Computed values

Compound & Space group & Method & Volume [Å³/atom] \\
\hline
KCo$_{2}$Ge$_{2}$ & I4/mmm, #139 & r²SCAN & 19.4 \\
CoO₇SeW & P-1 & r2SCAN+U+rVV10 & 14.3 \\
TiMoPt$_{2}$ & P2$_{1}$/m, #11 & r²SCAN & 15.3 \\
Bi$_{2}$IrO$_{5}$ & C2/c, #15 & r²SCAN & 13.5 \\